monoclinic rubidium copper titanium selenide (Rb3CuTiSe4) [#13] by r²SCAN -> formation energy from the elements -1.27 eV per atom
Na2HoIn3 [P-3m1] by r²SCAN -> formation energy from the elements -0.30 eV per atom
tetragonal Mn-Fe-Ni compound Mn4FeNi [#123] by r²SCAN -> formation energy from the elements -0.08 eV per atom
rhombohedral cesium cadmium tungsten oxide (Cs2Cd2W3O12) [#146] by r²SCAN -> formation energy from the elements -2.08 eV per atom
trigonal sodium sulfide (Na8S3) [#164] by GGA-PBEsol -> formation energy from the elements -0.83 eV per atom
inverse perovskite Sr3PbN by r²SCAN -> formation energy from the elements -0.76 eV per atom
trigonal Ca2(CO3)I2 [#150] by r²SCAN -> formation energy from the elements -2.18 eV per atom
hexagonal Li-Ir compound LiIr [#187] by r²SCAN -> formation energy from the elements -0.26 eV per atom
rhombohedral LiAl(CO3)2 [#148] by r²SCAN+rVV10 -> formation energy from the elements -2.15 eV per atom
AcPO4 [Cmcm] by r²SCAN -> formation energy from the elements -3.30 eV per atom
orthorhombic Na-Hg-Cd compound Na11Hg2Cd2 [#21] by r²SCAN -> formation energy from the elements -0.10 eV per atom
trigonal gallium sulfide (Ga6S7) [#156] by GGA-PBEsol -> formation energy from the elements -0.65 eV per atom
hexagonal Li-Ni-Cu-Al compound Li3NiCu2Al3 [#189] by GGA-PBE -> formation energy from the elements -0.24 eV per atom
cubic Mg-Zn compound MgZn [#221] by r²SCAN -> formation energy from the elements -0.07 eV per atom; vs measured: MgZn (phase not stated): formation enthalpy -4 kcal/mol (298 K)
monoclinic GeClF [#14] by r²SCAN+rVV10 -> formation energy from the elements -1.56 eV per atom
orthorhombic ThB2C [#51] by GGA-PBEsol -> formation energy from the elements -0.54 eV per atom
MoF3 [R-3c] by r²SCAN+U -> formation energy from the elements -2.79 eV per atom
AgI [Cm] by r²SCAN -> formation energy from the elements -0.28 eV per atom; vs measured: AgI (hexagonal, P63mc): formation enthalpy -14.9 kcal/mol
cubic Sc-Be-Al compound Sc2BeAl [#225] by r²SCAN -> formation energy from the elements -0.25 eV per atom
Ga2ZrCl6 [Fm-3m] by r²SCAN+D4 -> formation energy from the elements -1.54 eV per atom
hexagonal silver scandium selenide (AgScSe2) [#186] by r²SCAN+rVV10 -> formation energy from the elements -1.25 eV per atom
tetragonal Ra2IBrF2 [#129] by r²SCAN -> formation energy from the elements -3.25 eV per atom
triclinic mercury scandium chloride (HgScCl4) [#2] by r²SCAN+rVV10 -> formation energy from the elements -1.90 eV per atom
ThRhSi [P-6m2] by r²SCAN -> formation energy from the elements -1.01 eV per atom
orthorhombic Nb2O3BrCl3 [#33], spin polarization neglected by r²SCAN -> formation energy from the elements -2.11 eV per atom
orthorhombic Y2Se2S [#63] by r²SCAN+rVV10 -> formation energy from the elements -2.27 eV per atom
monoclinic calcium magnesium gallium nitride (CaMg2GaN3) [#8] by r²SCAN -> formation energy from the elements -0.80 eV per atom
hexagonal Sr-Hg-Pb compound SrHgPb [#194] by r²SCAN -> formation energy from the elements -0.54 eV per atom
LiNbF6 [R-3] by r²SCAN -> formation energy from the elements -3.38 eV per atom
monoclinic nickel bismuth bromide (NiBi6Br) [#8] by r²SCAN -> formation energy from the elements -0.10 eV per atom
Cs2RbTlF6 [Fm-3m] by r²SCAN -> formation energy from the elements -2.66 eV per atom
tetragonal sodium lithium niobium selenide (NaLi2NbSe4) [#121] by r²SCAN+rVV10 -> formation energy from the elements -1.16 eV per atom